DFT results

Calculations on Sc4As3S (space group Cmmm) with r2SCAN meta-GGA yield a second-largest principal plasma energy ħω_p as a fraction of the largest of 0.99, a solar absorptivity of a planar surface of 61 %, a daylight transmittance at a film thickness of 10 nm of 39 %, a −Re(ε)/Im(ε) at a wavelength of 633 nm of 0.00, a power reflection coefficient at 633 nm of 34 % and a polarization-dependent reflectance difference (633 nm) of 1 points.